compound  symmetry  system  theory  remark  E$_a$ for diffusion at constant c$_v$ [eV]
TaN  P$\bar{6}$2m, no. 189  vacancy-assisted Re migration, on Ta's site, paired with a vacancy of Ta  r2SCAN meta-GGA  this method missed its lab check; may not be converged with the cell's size  3.31
MoN  Pnma, no. 62  vacancy-assisted Be migration, on Mo's site, paired with a vacancy of Mo, axes b < c < a  RPBE on r2SCAN geometries  the same calculation in r2SCAN missed its lab check; the perfect host can distort, which makes this less sure; a structure wasn't relaxed in its final electronic state  1.86
Ni$_2$Si  Pnma, no. 62  vacancy-assisted Pd migration, on Ni's site, paired with a vacancy of Ni, axes b < a < c  optB86b-vdW on r2SCAN geometries  the same calculation in r2SCAN missed its lab check  1.22
Al$_3$Ni$_2$  P$\bar{3}$m1, no. 164  vacancy-assisted Ca migration, on Ni's site, paired with a vacancy of Ni  r2SCAN meta-GGA  this method missed its lab check; an upper bound  0.87
HfC  Fm$\bar{3}$m, no. 225  vacancy-assisted Pd migration, on Hf's site, paired with a vacancy of Hf  r2SCAN meta-GGA  this method missed its lab check; a lower path may be missing  3.66
HfB$_2$  P6/mmm, no. 191  vacancy-assisted Fe migration, on Hf's site, paired with a vacancy of Hf  RPBE on r2SCAN geometries  the same calculation in r2SCAN missed its lab check; may not be converged with the cell's size; an upper bound  4.83
AlRh  Pm$\bar{3}$m, no. 221  vacancy-assisted Pd migration, on Rh's site, paired with a vacancy of Rh  r2SCAN meta-GGA  this method missed its lab check; an upper bound  3.40
Nb$_2$N  P$\bar{3}$1m, no. 162  vacancy-assisted Rh migration, on Nb's site, paired with a vacancy of Nb  PBEsol on r2SCAN geometries  the same calculation in r2SCAN missed its lab check  2.53
Ti$_5$Si$_3$  P6$_3$/mcm, no. 193  vacancy-assisted Ge migration, starting from Ge on Ti's site and a vacancy of Ti, whose lowest pair has Ge moved to Si's site  PBEsol on r2SCAN geometries  the same calculation in r2SCAN missed its lab check; an upper bound  2.12
VN  P-6m2  Ga migration by the vacancy mechanism, on V's site, paired with a vacancy of V  optB86b-vdW on r2SCAN geometries  the same calculation in r2SCAN missed its lab check; a structure wasn't relaxed in its final electronic state  2.10
TiSi  Pnma, no. 62  vacancy-assisted Sc migration, on Ti's site, paired with a vacancy of Ti, axes b < c < a  PBEsol on r2SCAN geometries  the same calculation in r2SCAN missed its lab check  3.21
Al$_3$Ru$_2$  I4/mmm, no. 139  vacancy-assisted K migration, on Ru's site, paired with a vacancy of Ru  RPBE on r2SCAN geometries  the same calculation in r2SCAN missed its lab check; may not be converged with the cell's size  2.06
NbC  Fm-3m  Rh migration by the vacancy mechanism, on C's site, paired with a vacancy of C  PBEsol on r2SCAN geometries  the same calculation in r2SCAN missed its lab check; the ideal crystal is unstable in this method  2.71
TiSi2  Cmcm  Ir migration by the vacancy mechanism, on Si's site, paired with a vacancy of Si, axes a < c < b  PBEsol on r2SCAN geometries  the same calculation in r2SCAN missed its lab check  1.38
AlNi  Pm$\bar{3}$m, no. 221  vacancy-assisted Cr migration, on Ni's site, paired with a vacancy of Ni  PBEsol on r2SCAN geometries  the same calculation in r2SCAN missed its lab check; an upper bound  2.63
MoP  P-6m2  Ir migration by the vacancy mechanism, on Mo's site, paired with a vacancy of Mo  optB86b-vdW on r2SCAN geometries  the same calculation in r2SCAN missed its lab check; a structure wasn't relaxed in its final electronic state; a saddle isn't fully relaxed; an upper bound  3.60
ZrB2  P6/mmm  Li migration by the vacancy mechanism, on Zr's site, paired with a vacancy of Zr  r2SCAN meta-GGA  this method missed its lab check; may not be converged with the cell's size; a lower, disordered structure isn't counted  4.94
AlOs  Pm$\bar{3}$m, no. 221  vacancy-assisted Sn migration, on Os's site, paired with a vacancy of Os  RPBE on r2SCAN geometries  the same calculation in r2SCAN missed its lab check; an upper bound  2.69
AlIr  Pm$\bar{3}$m, no. 221  vacancy-assisted Rh migration, on Ir's site, paired with a vacancy of Ir  RPBE on r2SCAN geometries  the same calculation in r2SCAN missed its lab check; an upper bound  4.44
TaSi$_2$  P6$_2$22, no. 180  vacancy-assisted Sc migration, on Ta's site, paired with a vacancy of Ta  RPBE on r2SCAN geometries  the same calculation in r2SCAN missed its lab check; an upper bound  5.31
RuTi  Pm-3m  Os migration by the vacancy mechanism, on Ti's site, paired with a vacancy of Ti  PBEsol on r2SCAN geometries  the same calculation in r2SCAN missed its lab check; may not be converged with the cell's size; an upper bound  2.80
Nb4N3  I4/mmm  Zn migration by the vacancy mechanism, on Nb's site, paired with a vacancy of Nb  optB86b-vdW on r2SCAN geometries  the same calculation in r2SCAN missed its lab check  3.23
Ti$_2$CN  I4$_1$/amd, no. 141  diffusion of the $\mathrm{Ge_{Ti}}$-$\mathrm{Va_{Ti}}$ complex, an ordered alloy  optB86b-vdW on r2SCAN geometries  the same calculation in r2SCAN missed its lab check  3.71